## orthorhombic CdAg₃ (space group Pnma, No. 62)
PBEsol results
atomic volume: 17.4 Å^3/atom

## tetragonal Pt₄Al (space group I4/m, No. 87)
PET-OMat-S (machine-learned potential) results
atomic volume: 15.3 Å^3/atom